germanium diselenide, neutral Ge-site vacancy in a sheet, 36-atom cell
functional: GGA-PBE
remark: doubtful: the moment doesn't fit the electron count, so bands are partly filled on this k-mesh
calculated energy gap between occupied and unoccupied states: 0.000 eV

lithium indium telluride in P3m1
functional: LDA
calculated energy gap between occupied and unoccupied states: 0.000 eV

In<sub>7</sub>P<sub>5</sub>As<sub>2</sub> in R3m, Sn at the P position (site 5 of 5), 20% Sn
functional: GGA-PBE
calculated energy gap between occupied and unoccupied states: 0.000 eV

Sn<sub>3</sub>S<sub>2</sub>Se<sub>4</sub> in P-3m1, I at the Se position (site 1 of 2), 1 in 16
functional: r²SCAN
calculated energy gap between occupied and unoccupied states: 0.000 eV